Calculated properties

Compound & Space group & Theory & Remark & Energy relative to the Pmn21 structure [meV/atom] \\
\hline
CuAu-ordered GaAlN$_{2}$ & - & LDA & - & 6.98 \\
MgZnO$_{2}$ & #166 & PW91 & doubtful: it includes the strain energy of another functional's geometry & 17.81 \\